First-principles data

Task: estimate the r2SCAN result for Ir self-diffusion in bulk fcc Ir (remark: this method missed its lab check).
Answer: migration barrier of the Ir vacancy 2.66 eV and migration barrier of the Ir self-interstitial 0.09 eV

Task: estimate the ωB97M-V//ωB97X-D3(BJ) result for gaseous Sb2 (name: diantimony).
Answer: Sb 5p contribution to the orbital from which the electron is removed in vertical ionisation 97 % and rms radius of the hole orbital for vertical ionization 1.9 Å

Q: What does r2SCAN+rVV10 give for the reaction MoF6 → MoF5* + F* at a full inhibitor layer of acetic acid (bound by AcOH + OH* → C2H3O2* + H2O; 3.4 per nm²), less one molecule per cell, on amorphous SiO₂ film surface with an areal OH density of 4.1/nm² (1.45 nm² cell) (remark: not checked against measurements; one patch of a glass that a learned potential made; the slab has a lower form)?
A: The ΔE_r for forming the adsorbed products from the non-interacting reactants is -0.06 eV.

Q: What does PBEsol + Boltzmann transport give for the Mo/Si-terminated (100) surface of A15 Mo₃Si with one C adatom per cell (95 Å² surface cell) (remark: the same calculation in r2SCAN missed its lab check on pure metals)?
A: The complement of the specularity parameter, 1 - p (0 for specular scattering) is 0.566, the thickness-normalized surface resistivity contribution, Δρ·t per surface, thick film, current-direction average is 11.23 μΩ cm nm, the product of film thickness and extra resistivity from each surface of a thick film, along the less resistive of two surface axes at right angles is 11.07 μΩ cm nm, the additional resistivity × thickness (Δρ·t) due to one surface of a thick film, with current flowing along the higher-resistance of two perpendicular surface axes is 11.39 μΩ cm nm, the diffuse electron scattering cross section per defect is 42.6 Å² and the excess ρ·t over the clean surface for a normalized defect density of 1 nm⁻² is 8.46 μΩ cm nm.

Task: estimate the RPBE on rescaled r2SCAN geometries result for a free-standing 0.47 nm thick (111) film of Al3Sc (Pm-3m) (2 atomic layers) (remark: this method missed its lab check on elements' work functions).
Answer: Φ 3.94 eV

Task: estimate the PBEsol ΔSCF on r2SCAN+rVV10 geometries result for a surface Ti atom (bonded to 7 Si, and to O of the adsorbate; 0.1 Å above the adsorbate-free surface's top heavy atom) beside intact adsorbed AlMe2(OiPr) on TiSi₂(001) (Strukturbericht C54, clean surface) (coverage 0.64 per nm²) (remark: its lab check passed, but had no case like this; the thin slab distorts; the surface is metastable, as it has a lower form; its calibration, in a metal, may not carry over; a bond of the surface opens).
Answer: Ti 2p3/2 core-level binding energy (CLBE, Fermi-level reference, aligned to one measured peak) 454.12 eV

Q: What does r2SCAN give for an O vacancy in an W(110)/amorphous SiO₂/W(110) stack with 1.8 more O per nm² (7.5 Å from the electrode's outer plane at interface 1, in the amorphous SiO2, at a site bonded to 2 Si, 8.8×10¹³ per cm²) (remark: one site in one model; includes a wider rearrangement of the stack; not checked against measurements)?
A: The defect formation energy at the electrode Fermi level, referenced to O₂ molecules is 5.70 eV, the O scavenging energy with the electrode interior taking up this site's O interstitially (negative = energy gain) is 6.11 eV and the energy change on moving this site's O atom to the closer interface (negative if energetically favorable) is 1.46 eV.

Task: estimate the transition-state theory on optB88-vdW//r2SCAN+rVV10 result for (benzene)(1,3-cyclohexadiene)ruthenium adsorbed on amorphous Ta2O5 with 4.7 OH per nm² (1.27 nm² cell, gas at 10 Pa) (remark: not checked against measurements; one patch of a glass that a learned potential made; the slab has a lower form).
Answer: log10(θ) at adsorption-desorption equilibrium for the intact molecule, 250 °C, reactions ignored -1.8

Task: estimate the PBEsol result for the band of the antisymmetric C-H stretch of CH3 bonded to N (the higher in wavenumber of 2 such; 3 modes per cell) at the reacting site after the step N-H* + Hf(NMe2)4 → N-Hf(NMe2)3* + HNMe2 on β-Si3N4(0001) with 6.0 NH2 and 6.0 NH per nm² (1.5 nm² cell) (remark: such values missed their lab check in r2SCAN+rVV10; the product may have lower forms).
Answer: intensity-weighted centroid of the harmonic frequencies 2999 1/cm

Q: What does r2SCAN+rVV10//rev-vdW-DF2 give for the reaction SiCl3I* → SiCl2I* + Cl* on Si-terminated NbSi2(10-12) (remark: not checked against measurements)?
A: The Δ_rE for separately adsorbed species is -1.35 eV.

Task: estimate the HSE06-D3(BJ)//r2SCAN+rVV10 result for the reaction Sc(NMe2)* + F* + Ga(NMe2)3(g) → Sc(NMe2)2* + GaF(NMe2)2(g) at a top Sc atom (originally bonded to 5 F) on ScF3(100) at its fivefold site (1.62 nm² cell) (remark: not checked against measurements; a state may be metastable).
Answer: ΔE_rxn for the ligand-uptake step 0.87 eV

Q: What does r2SCAN give for oxygen vacancy with 2 incorporated hydrogen atoms near the interface of amorphous HfO₂ on amorphous InGa₃Zn₂O₈ (1.4 Å into the amorphous InGa3Zn2O8 from interface 1) (remark: one site in one model; includes a wider rearrangement of the stack; a lower structure may be missing; the passivant doesn't stay bonded at the defect; not checked against measurements)?
A: The E_b (positive = bound) vs. 2 isolated interstitial H atoms 4.9 Å into a-InGa₃Zn₂O₈, E_F at the VBM of a-InGa₃Zn₂O₈ is 0.73 eV and the binding energy (positive if bound) relative to 2 separate atoms of interstitial H 4.9 Å into the amorphous InGa₃Zn₂O₈, Fermi level at the CBM of amorphous InGa₃Zn₂O₈ is 0.73 eV.

Task: estimate the PBE0-D3(BJ)//ωB97X-D3(BJ) result for the gas-phase dissociative electron attachment e⁻ + BH2(OSiMe3) → BH2 + OSiMe3⁻ (remark: not checked against measurements).
Answer: thermochemical threshold at 0 K 3.63 eV

Q: What does rev-vdW-DF2 give for adsorbed H₂O on bare Co(0001) (coverage 1.19 per nm², intact)?
A: The closest bonding distance of adsorbate O to surface Co is 2.19 Å.

Task: estimate the PBE0-D3(BJ)//ωB97X-D3(BJ) result for the gas-phase ion-pair formation e⁻ + HMe-amd → CH3NCCH3⁺ + NHMe⁻ + e⁻ (parent molecule: N,N'-dimethylacetamidine) (remark: not checked against measurements).
Answer: thermochemical threshold at 0 K 9.22 eV

Q: What does ωB97M-V//ωB97X-D3(BJ) give for the gas-phase dissociative electron attachment e⁻ + TiCl4(NMe3) → TiCl3(NMe3)⁻ + Cl (remark: not checked against measurements; far from the other functionals)?
A: The thermochemical threshold at 0 K is 1.24 eV.